GdEuLiS3 in C2/m was studied in HSE06 hybrid DFT, where its calculated band gap equals 0.79 eV.
BiInPd14 in P4/mmm was studied in HSE06 hybrid DFT, where its calculated band gap equals 0.00 eV.
PdRb2I2Cl2 in Pmm2 was studied in HSE06 hybrid DFT, where its calculated band gap equals 1.96 eV.
C9H8BrIOSe in P21 was studied in HSE06 hybrid DFT, where its calculated band gap equals 3.46 eV.